DFT results

- Mo1 N2 Nb1 (No. 187), at 5 GPa: MACE-MPA-0 (machine-learned potential) (remark: without LO-TO splitting) highest Γ-point phonon frequency 566 cm-1